Within r2SCAN+rVV10, tetragonal KBrF4 [I4/mcm, tetragonal] is found to have a lowest optical vibration at Γ of 74 cm⁻¹ and a highest vibration at Γ, with the longitudinal shift of 586 cm⁻¹. tetragonal Mg6SbPN2 [I4/mmm, tetragonal] was studied in r2SCAN, of the electrons alone, at long wavelengths, where its refractive index equals 2.999 and its birefringence equals 0.012. Within r2SCAN+rVV10, La3Ge2Br3 [C2/m] is found to have a formation energy of -1.64 eV per atom. Within r2SCAN+rVV10, hexagonal HfTaB4 [P6/mmm, hexagonal] is found to have a density of 11.83 g/cm³, an energy above competing phases of 17 meV/atom, a cohesive energy of 7.61 eV/atom and a states at Fermi level of 0.20 per eV per atom. Within r2SCAN meta-GGA, SrBe2Ge2 [P4/nmm] is found to have a share of sunlight that a flat surface absorbs of 49 %, a plasmonic quality −ε1/ε2 at 800 nm of 0.09, a reflectance at 800 nm of 54 %, a transmittance of daylight through a film 10 nm thick of 41 % and a contrast of the reflectance between polarisations at 800 nm of 28 points. Within r2SCAN+rVV10, tetragonal CuAlSn2P4 [I-4, tetragonal] is found to have a hole mass in the heaviest direction of 0.48 mₑ, a holes' distance to the next band at their edge of 0.00 eV, an electrons' least distance to the next band, among the states near their edge of 0.00 eV, a holes' least distance to the next band, among the states near their edge of 0.00 eV, a distance from the electrons' edge to the other spin's of 0.00 eV and a distance from the holes' edge to the other spin's of 0.00 eV. Within r2SCAN meta-GGA, monoclinic Li2Ge2O5 [C2/m, monoclinic] is found to have a magnetic moment of 0.00 μB per atom. Within r2SCAN+D3, rhombohedral (HF)3(NF3) [R3, rhombohedral] is found to have a magnetic moment of 0.00 μB per atom. tetragonal PdS [P4_2/mmc, tetragonal] was studied in HSE06 hybrid DFT, where its calculated band gap equals 0.97 eV. Experimentally, PdS (P42/m) has a band gap of 1.6 eV (approximate, n-type). tetragonal Sr2ZnO2Cl2 [I4/mmm, tetragonal] was studied in r2SCAN+rVV10, where its ratio of the heavier carrier's mean mass to the lighter one's equals 1.69. rhombohedral LuZnPO [R-3m, rhombohedral] was studied in r2SCAN meta-GGA, where its volume equals 15.7 Å³ per atom. Within DFT (PBE), Ca2MgTl3 [P4/mmm] (wavelength: 250, thickness: 10) is found to have a chroma C* of 7, a share of sunlight that a flat surface absorbs of 24 %, a share of daylight that a film 10 nm thick passes of 33 % and a width of the hyperbolic range of photon energy of 0.00 eV. Within r2SCAN+rVV10, orthorhombic Ti2O3(OH)2·2H2O [Fmm2, orthorhombic] is found to have a density of 2.68 g/cm³, an energy above competing phases of 65 meV/atom and a cohesive energy of 4.85 eV/atom. Within r2SCAN+rVV10, MgGa2As2S4 [P-3m1] is found to have a density of 3.74 g/cm³, an energy above competing phases of 13 meV/atom and a cohesive energy of 3.75 eV/atom. Within r2SCAN+rVV10, Lu4PtTe4 [P-43m] is found to have a width of the hyperbolic range of photon energy of 0.00 eV, a chroma C* of 13, a lightness L* of 65, a redness a* of 9, a yellowness b* of 10 and a least plasma energy over polarisations of 3.69 eV. orthorhombic LiTi2N3 [Cmcm, orthorhombic] was studied in r2SCAN meta-GGA, where its ratio of the best direction's lattice thermal conductivity to the worst's at 300 K by the Boltzmann equation in r2SCAN equals 2.12, its lattice thermal conductivity in its worst direction at 300 K by the Boltzmann equation in r2SCAN equals 15.37 W/(m K), its mean width of the phonons, as a share of their frequency, at 300 K by the Boltzmann equation in r2SCAN equals 1.4 %, its lattice thermal conductivity in its best direction at 300 K by the Boltzmann equation in r2SCAN equals 32.62 W/(m K), its free path beyond which half of the heat is carried at 300 K by the Boltzmann equation in r2SCAN equals 76.7 nm and its mean lattice thermal conductivity with one isotope of each element at 300 K by the Boltzmann equation in r2SCAN equals 21.55 W/(m K).